Relaxed structures from a DFT study of the reaction HF* → F* + H* on Al-terminated RuAl(100) precovered with 14.9 F per nm²

They can include metastable forms and reference structures, such as a clean host or a free molecule. Learned potentials proposed many of the starting structures, and made any amorphous part.

A slab (Al48F16Ru36), relaxed in rev-vdW-DF2 with the first 48 atoms held:
100
Lattice="10.7907 0 0 -4.1503 9.9606 0 0 0 25" pbc="T T F"
Al 0 0 6
Al 4.15 0.83 6
Al 8.3 1.66 6
Al 1.66 2.49 6
Al 5.81 3.32 6
Al -0.83 4.15 6
Al 3.32 4.98 6
Al 7.471 5.81 6
Al 0.83 6.64 6
Al 4.98 7.471 6
Al -1.66 8.3 6
Al 2.49 9.131 6
Ru 2.075 0.415 7.496
Ru 6.225 1.245 7.496
Ru -0.415 2.075 7.496
Ru 3.735 2.905 7.496
Ru 7.886 3.735 7.496
Ru 1.245 4.565 7.496
Ru 5.395 5.395 7.496
Ru -1.245 6.225 7.496
Ru 2.905 7.056 7.496
Ru 7.055 7.886 7.496
Ru 0.415 8.716 7.496
Ru 4.565 9.546 7.496
Al 0 0 8.993
Al 4.15 0.83 8.993
Al 8.3 1.66 8.993
Al 1.66 2.49 8.993
Al 5.81 3.32 8.993
Al -0.83 4.15 8.993
Al 3.32 4.98 8.993
Al 7.471 5.81 8.993
Al 0.83 6.64 8.993
Al 4.98 7.471 8.993
Al -1.66 8.3 8.993
Al 2.49 9.131 8.993
Ru 2.075 0.415 10.489
Ru 6.225 1.245 10.489
Ru -0.415 2.075 10.489
Ru 3.735 2.905 10.489
Ru 7.886 3.735 10.489
Ru 1.245 4.565 10.489
Ru 5.395 5.395 10.489
Ru -1.245 6.225 10.489
Ru 2.905 7.056 10.489
Ru 7.055 7.886 10.489
Ru 0.415 8.716 10.489
Ru 4.565 9.546 10.489
Al 8.33 1.629 11.936
Al -0.831 4.162 11.89
Al 0.79 6.656 11.94
Al 2.5 9.132 11.891
Al 0.019 0.011 12.049
Al 4.183 0.818 11.976
Al 1.635 2.514 11.976
Al 5.885 3.287 12.002
Al 3.262 5.035 12.001
Al 7.468 5.774 11.968
Al 4.948 7.455 11.969
Al -1.658 8.323 12.047
Ru 3.758 2.939 13.356
Ru 5.386 5.38 13.423
Ru 6.365 1.152 13.475
Ru -0.475 2.172 13.46
Ru 8.039 3.68 13.501
Ru 1.109 4.654 13.475
Ru -1.298 6.142 13.493
Ru 2.8 7.171 13.5
Ru 7.009 7.815 13.465
Ru 0.521 8.7 13.457
Ru 4.505 9.468 13.495
Ru 2.154 0.532 13.57
Al 5.827 3.249 14.896
Al 3.251 4.966 14.897
Al 4.275 0.89 14.966
Al 1.666 2.625 14.969
Al -1.749 8.388 14.959
Al -4.035 9.913 14.959
Al 7.272 5.636 15.231
Al 4.9 7.221 15.231
Al 8.461 1.492 15.282
Al 0.617 6.719 15.272
Al 2.503 9.113 15.649
Al -0.847 4.149 15.653
F 4.843 2.258 16.108
F 2.715 3.677 16.108
F 9.846 0.604 16.243
F 3.979 5.897 16.25
F -0.735 7.658 16.237
F -2.924 9.1 16.237
F 0.403 2.881 16.274
F 6.407 4.278 16.25
F -2.113 5.366 16.345
F 6.373 6.857 16.297
F 4.11 8.411 16.348
F 0.848 9.775 16.263
F 8.764 2.908 16.398
F 1.808 7.545 16.388
F 7.298 0.701 16.457
F 0.334 5.345 16.452
